Compound	System	Method	Remark	Core-level F 1s binding energy (from the vacuum level of the adsorbate-free surface, calibrated to one measured line) [eV]
monoclinic HfO<sub>2</sub>(-111) fluorinated to 18.3 F atoms/nm²	surface F atom (bonded to Hf, and to In of the adsorbate; 0.1 Å above the adsorbate-free surface's top heavy atom) beside intact adsorbed InMe3, coverage 0.76 × 10¹⁴ cm⁻²	r2SCAN ΔSCF on r2SCAN+rVV10 geometries	its lab check passed, but had no case like this; the surface is metastable, as it has a lower form; partly dissociated, with a bond stretched by over 18%; at best metastable, as a reacted form is lower; a bond of the surface opens	692.12
bare (110)-oriented surface of rutile-structured TiO<sub>2</sub>	F atom (bonded to 2 Ti of the surface) of reacted MoF6 (split into F4MoO (with O from the slab, on O and Ti) and 2 × F (on Ti)), coverage 0.87 × 10¹⁴ cm⁻²	PBEsol ΔSCF on r2SCAN+rVV10 geometries	its lab check passed, but had no case like this; other products may be lower	690.40